Computed values

* amorphous AlF3, reaction Al* + 3 F* + H(Me2amd)(g) → Al vacancy + AlF2(Me2amd)(g) + HF(g) (Me2amd = N,N'-dimethylacetamidinate) at a top Al atom (originally bonded to 5 F), 1.39 nm² cell: rev-vdW-DF2//r²SCAN+rVV10 (remark: r2SCAN+rVV10 missed its lab check on which materials etch; one site of one small amorphous model) overall reaction energy per atom removed 3.33 eV
* fluorinated alpha-Al2O3(0001), 10.2 F/nm², reaction Al* + 3 F* + Hhfac(g) → Al vacancy + AlF2(hfac)(g) + HF(g) at a top Al atom (originally bonded to 3 F and 3 O), in a rebuilt form of the surface, 1.37 nm² cell: r²SCAN+rVV10 (remark: this method missed its lab check on which materials etch; the starting site has a lower form; the surface has many rebuilt forms, and lower ones may exist) overall reaction energy per atom removed 3.78 eV